Computed values

SOGGA run on Hf₂NiGeSi, thin film exposing the (010) face, around 8 Å in thickness, indices relative to the ordered structure's axes finished: density of states within about 0.2 eV of the Fermi level = 0.767 states/eV per atom
DFT-LDA run on Sr₂Pd₄As₃ (space group I-4m2) (remark: doubtful) finished: density of states within about 0.2 eV of the Fermi level = 0.531 states/eV per atom
DFT-LDA run on Mo (space group Pm-3n), (001) surface, 3.1 Å film finished: density of states within about 0.2 eV of the Fermi level = 1.203 states/eV per atom
DFT (PBEsol) run on (101) VSn surface (space group I4/mmm), 12.4 Å slab finished: density of states within about 0.2 eV of the Fermi level = 0.781 states/eV per atom
rMGGAC run on H2CoO2 (space group P-3m1), sheet, 2 layers (remark: doubtful: the run may have ended in a false, metastable or unconverged electronic or spin state) finished: density of states within about 0.2 eV of the Fermi level = 0.971 states/eV per atom
r2SCAN meta-GGA run on (100) BaGa₃Al surface (space group I4mm), 13.6 Å slab (remark: doubtful) finished: density of states within about 0.2 eV of the Fermi level = 0.428 states/eV per atom
DFT (PBEsol) run on (11-20) Ti₄SiC₂Sb surface (space group P-6m2), 6.2 Å slab finished: density of states within about 0.2 eV of the Fermi level = 0.647 states/eV per atom
TM run on YHg3 (space group P63/mmc) finished: density of states within about 0.2 eV of the Fermi level = 0.476 states/eV per atom